DFT results

bare Pt(111) surface, ordered monolayer of the alcohol C18H38O (R-OH → RO* + ½ H2, R = octadecyl), 3.75 molecules/nm², 1 per cell | optB88-vdW on rev-vdW-DF2 geometries (remark: not checked against measurements; noisy by about 0.05 eV) | Φ_bare: 6.00 eV
bare Ir(111) surface, ordered monolayer of the alkyne C8H6 (R-C≡CH → RCC* + ½ H2, R = phenyl), 4.49 molecules/nm², 2 per cell | optB88-vdW on rev-vdW-DF2 geometries (remark: not checked against measurements; noisy by about 0.05 eV) | Φ_bare: 5.78 eV